the reaction ScCp2* → Sc(Cp)* + (Cp)* on Al/Sc-terminated Al3Sc(111) was studied in rev-vdW-DF2, where its stretched Sc-C bond length in the TS geometry (bond breaking) equals 4.16 Å, its imaginary frequency of the transition state (magnitude, rigid slab) equals 56 cm⁻¹, its q_Bader(ads) at the TS equals 0.10 e and its zero-point energy correction to the forward activation energy equals 0.00 eV.
Within rev-vdW-DF2, the reaction Sc(Cp)* + H* → Sc* + CpH* on Sc/Si-terminated ScSi(010) (axes c < a < b) (remark: the saddle is only one stage's, and another may be higher; DFT didn't follow the whole path) is found to have a stretched Sc-C bond length in the TS geometry (bond breaking) of 2.96 Å, a C-H bond length in the transition state (forming bond) of 1.17 Å, an imaginary frequency of the transition state (magnitude, rigid slab) of 42 cm⁻¹, a q_Bader(ads) at the TS of -0.65 e and a zero-point energy correction to the forward activation energy of 0.04 eV.